{"compound": "Ta5NbC2As2", "space_group": "Amm2", "method": "PET-OMat-S (machine-learned potential)", "formation energy [eV/atom]": -0.53}
{"compound": "CaCuSb", "space_group": "P63/mmc", "method": "r²SCAN", "formation energy [eV/atom]": -0.79}
{"compound": "MnFe3Co2Pt4", "space_group": "Pmm2", "method": "SCAN+rVV10", "remark": "doubtful: it includes the strain energy of another functional's geometry", "formation energy [eV/atom]": -0.29}
{"compound": "UAsSb", "space_group": "P4/nmm", "method": "PBEsol+D3(BJ)", "remark": "doubtful: it includes the strain energy of another functional's geometry", "formation energy [eV/atom]": -0.40}
{"compound": "Rb2K2AuBr2Cl", "space_group": "P2/m", "method": "r²SCAN", "formation energy [eV/atom]": -1.65}
{"compound": "Sr4Te3", "space_group": "R-3m", "method": "HSE", "formation energy [eV/atom]": -1.63}
{"compound": "Sn5Hg2Se3Te4", "space_group": "Imm2", "method": "WC", "remark": "doubtful: it includes the strain energy of another functional's geometry", "formation energy [eV/atom]": -0.29}
{"compound": "ReAgF6", "space_group": "R-3", "method": "OFR2", "remark": "doubtful: it includes the strain energy of another functional's geometry", "formation energy [eV/atom]": -1.78}
{"compound": "MgMn5Se6", "space_group": "P-62m", "method": "r²SCAN", "remark": "doubtful: two programs disagree under PBEsol", "formation energy [eV/atom]": -0.94}
{"compound": "AgAu2CuIn2", "space_group": "P3m1", "method": "MACE-MPA-0 (machine-learned potential)", "formation energy [eV/atom]": -0.02}
{"compound": "Y4SnSbS2", "space_group": "P2/m", "method": "HSE", "formation energy [eV/atom]": -1.62}
{"compound": "AuSi2", "space_group": "Pbca", "method": "SG4", "formation energy [eV/atom]": -0.03}
{"compound": "Ru2RhNi2Ga5", "space_group": "R-3m", "method": "r²SCAN", "formation energy [eV/atom]": -0.44}
{"compound": "NbMnCoPt", "space_group": "Pmmm", "method": "r²SCAN", "remark": "doubtful", "formation energy [eV/atom]": -0.34}
{"compound": "bismuth oxide iodide", "system": "freestanding sheet", "method": "SevenNet-0 (machine-learned potential)", "formation energy [eV/atom]": -1.08}
{"compound": "NbMo", "space_group": "Cmmm", "method": "MACE-MPA-0 (machine-learned potential)", "formation energy [eV/atom]": -0.08}